- Ga dangling bond (back-bonds to two As and one O) near Al2O3 on In0.5Ga0.5As(001) with a cation-terminated surface, 0.5 Å into the In0.5Ga0.5As from interface 1, the upper cation-terminated (001) face of In0.5Ga0.5As against Al2O3, total charge +1, reaction: Ga-H + H in a bond of the channel → bare Ga + H2: HISS + transition-state theory with a kT/h prefactor (remark: one path at one site in one model; the bonds that change differ from those named; the reactants have a lower arrangement; not checked against measurements) log10 of the zero-point-corrected forward rate per second (at 125 °C) 1.1, log10 of the zero-point-corrected forward rate per second (at 400 °C) 6.2
- O vacancy near the interface of HfO2 on SiO2 on Si(001), 0.3 Å into the Si from interface 1, the upper (001) face of Si against SiO2, total charge 0, reaction: Si-Si + HF → Si-F + H-Si: r2SCAN+rVV10 + transition-state theory with a kT/h prefactor (remark: one path at one site in one model; not checked against measurements) log10 of the zero-point-corrected forward rate per second (at 125 °C) -0.1, log10 of the zero-point-corrected forward rate per second (at 400 °C) 5.5, log10 of the zero-point-corrected reverse rate per second (at 125 °C) -7.1, log10 of the zero-point-corrected reverse rate per second (at 400 °C) 1.3
- a regular O atom near the interface of amorphous Al2O3 on amorphous In3GaZn2O8, 3.9 Å into the amorphous In3GaZn2O8 from interface 1, total charge +1, reaction: O-H → H on another O, sought towards the channel's middle: HSE06 + transition-state theory with a kT/h prefactor (remark: one path at one site in one model; may include a change elsewhere in the stack; more than one step, with one saddle converged; not checked against measurements) log10 of the zero-point-corrected forward rate per second (at 125 °C) 5.2, log10 of the zero-point-corrected forward rate per second (at 400 °C) 8.6
- Si dangling bond bonded to two O atoms and one Si atom near the interface between SiO2 and Si(001) in model 2, 0.9 Å into the amorphous SiO2 from interface 1, total charge 0, reaction: Si-H → bare Si + H on a nearby anion: HSE06 + transition-state theory with a kT/h prefactor (remark: one path at one site in one model; a route with other bond changes is lower; this method missed its lab check) log10 of the zero-point-corrected forward rate per second (at 125 °C) -31.2, log10 of the zero-point-corrected forward rate per second (at 400 °C) -12.9, log10 of the zero-point-corrected reverse rate per second (at 125 °C) 1.6, log10 of the zero-point-corrected reverse rate per second (at 400 °C) 6.4
- unsaturated bond on a Si atom bonded to three N atoms, close to the interface of Si3N4 on the polar faces of Al0.25Ga0.75N, 5.1 Å into the amorphous Si3N4 from interface 2, the N face, (000-1), of Al0.25Ga0.75N against Si3N4, total charge 0, reaction: Si• + H2 → Si-H + H: RPBE + transition-state theory with a kT/h prefactor (remark: one path at one site in one model; not checked against measurements) log10 of the zero-point-corrected forward rate per second (at 125 °C) 7.9, log10 of the zero-point-corrected forward rate per second (at 400 °C) 10.2
- O vacancy near the interface of Hf0.5Zr0.5O2 on SiO2 on Si(001), 0.1 Å into the amorphous SiO2 from interface 2, the first interface of SiO2 with Hf0.5Zr0.5O2, total charge +2, reaction: H in the O vacancy + H on a nearby anion → the vacancy + H2: HSE06 + transition-state theory with a kT/h prefactor (remark: one path at one site in one model; more than one step, with one saddle converged; not checked against measurements) log10 of the zero-point-corrected forward rate per second (at 125 °C) 9.1, log10 of the zero-point-corrected forward rate per second (at 400 °C) 10.9, log10 of the zero-point-corrected reverse rate per second (at 125 °C) -2.6, log10 of the zero-point-corrected reverse rate per second (at 400 °C) 4.0
- SiO2/Si0.75Ge0.25(001) strained to Si, Si dangling bond (backed by two Si and one Ge, a model of the Pb1 centre) near the interface, 1.0 Å into the Si0.75Ge0.25 from interface 1, total charge 0, reaction: Si• + H2 → Si-H + H: r2SCAN + transition-state theory with a kT/h prefactor (remark: one path at one site in one model; the same calculation in HSE06 missed its lab check) log10 of the zero-point-corrected forward rate per second (at 125 °C) -0.9, log10 of the zero-point-corrected forward rate per second (at 400 °C) 5.0
- Si₂Ge≡Si• defect at a HfO2/SiO2 dielectric on Si0.75Ge0.25(001) pseudomorphic to Si, 0.4 Å into the Si0.75Ge0.25 from interface 1, the upper (001) face of Si0.75Ge0.25 against SiO2, total charge 0, reaction: among the atoms of Si• + HF, a step that breaks Ge-Si, Hf-F and O-H and forms Si-F and Si-H: HSE06 + transition-state theory with a kT/h prefactor (remark: one path at one site in one model; a more direct path may be much lower; not checked against measurements) log10 of the zero-point-corrected forward rate per second (at 125 °C) -22.4, log10 of the zero-point-corrected forward rate per second (at 400 °C) -7.7, log10 of the zero-point-corrected reverse rate per second (at 125 °C) -12.0, log10 of the zero-point-corrected reverse rate per second (at 400 °C) -1.6
- two-Si-backed N dangling-bond trap near the Si2N2O-on-Si(001) interface, 4.7 Å into the amorphous Si2N2O from interface 2, total charge 0, reaction: N-H + H′2 → N-H′ + HH′: HSE06 + transition-state theory with a kT/h prefactor (remark: one path at one site in one model; not checked against measurements) log10 of the zero-point-corrected forward rate per second (at 125 °C) -20.9, log10 of the zero-point-corrected forward rate per second (at 400 °C) -6.9, log10 of the zero-point-corrected reverse rate per second (at 125 °C) -20.9, log10 of the zero-point-corrected reverse rate per second (at 400 °C) -6.8
- Si dangling bond with mixed back-bonding (two C, one N) near nitrided-SiO2-covered 4H-SiC(11-20), 0.6 Å into the 4H-SiC from interface 1, total charge 0, reaction: Si-F + H2O → Si-OH + HF: HISS + transition-state theory with a kT/h prefactor (remark: one path at one site in one model; an end point may not be fully relaxed; more than one step, with one saddle converged; the path dips below its start; the reactants have a lower arrangement; not checked against measurements) log10 of the zero-point-corrected forward rate per second (at 125 °C) -1.2, log10 of the zero-point-corrected forward rate per second (at 400 °C) 4.8
- near-interface Ge dangling bond (back bonds: 2 Ge, 1 O) in GeO2 on Ge(001), 0.9 Å into the Ge from interface 1, total charge -1, reaction: Ge-H + H in a bond of the channel → bare Ge + H2: HSE06 + transition-state theory with a kT/h prefactor (remark: one path at one site in one model; the bonds that change differ from those named; not checked against measurements) log10 of the zero-point-corrected forward rate per second (at 125 °C) 3.8, log10 of the zero-point-corrected forward rate per second (at 400 °C) 7.7, log10 of the zero-point-corrected reverse rate per second (at 125 °C) -0.8, log10 of the zero-point-corrected reverse rate per second (at 400 °C) 5.0
- an O vacancy near the interface of amorphous Al2O3 on amorphous InGaZn4O7, 1.9 Å into the amorphous Al2O3 from interface 1, total charge +2, reaction: H in the O vacancy + H on a nearby anion → the vacancy + H2: HISS + transition-state theory with a kT/h prefactor (remark: one path at one site in one model; the reactants have a lower arrangement; not checked against measurements) log10 of the zero-point-corrected forward rate per second (at 125 °C) 6.7, log10 of the zero-point-corrected forward rate per second (at 400 °C) 9.5